Calculations on the nitrogen 1s core state in Ca2FeN2 (C2/m, No. 12) (reference: TiN, in space group 225) with DFT-r2SCAN yield a binding energy relative to the valence band maximum of 395.79 eV, a core-level shift of -1.38 eV, an initial-state core-level shift of -1.58 eV and a screening contribution to ΔE_B of 0.20 eV. With DFT-r2SCAN, we obtain for BaBi2Al4O12 (I4/m) a square root of the c-axis mean-square displacement (MSD) of Ba at 298 K of 0.105 angstrom, a u_rms of Ba perpendicular to c at 298 K of 0.098 angstrom, a square root of the c-axis mean-square displacement (MSD) of Bi at 298 K of 0.049 angstrom, a u_rms of Bi perpendicular to c at 298 K of 0.059 angstrom, a square root of the c-axis mean-square displacement (MSD) of Al at 298 K of 0.057 angstrom and a u_rms of Al perpendicular to c at 298 K of 0.065 angstrom. Calculations on CaBi2Se4 (R-3m, No. 166) (calculated at 300 K) with r²SCAN+rVV10 yield a median free path ℓ of the phonons that carry heat of 24 nm, a median v_g of heat-carrying phonons of 1.5 km/s and a median heat-carrier lifetime of 16 ps. Calculations on MgCu4In (F-43m, No. 216) with DFT-r2SCAN yield a phonon cut-off frequency ν_max of 306 cm-1, a phonon band centre of 157 cm-1, a T_D derived from the average phonon frequency of 300 K, a width of the widest forbidden frequency range between phonon bands of 21 cm-1, a zero-point energy (ZPE) of 29.1 meV/atom and a c_V(298 K) of 0.361 J/g·K. Calculations on YZn3 (Pnma, No. 62) with DFT-r2SCAN yield an ω_p of 3.8 eV, an rms Fermi velocity √⟨v_F²⟩ of 0.49 ×10⁶ m/s, a N_↑(E_F) + N_↓(E_F) of 0.41 per eV per atom, a λ_ep of 0.42, an electron–phonon transport coupling constant λ_tr of 0.43 and an energy below which phonons contribute 50% of the transport coupling constant λ_tr of 13 meV. Calculations on silica (C222, No. 21) with DFT-r2SCAN yield a c_V(298 K) of 0.736 J/g·K. With DFT-r2SCAN, we obtain for Bi3O5 (C2/m, No. 12) an E_f of -1.15 eV/atom. With DFT-r2SCAN, we obtain for CsReF8 (P4/nmm) a cesium phonon band centre of 57 cm-1, a rhenium phonon band centre of 212 cm-1 and a fluorine phonon band centre of 353 cm-1.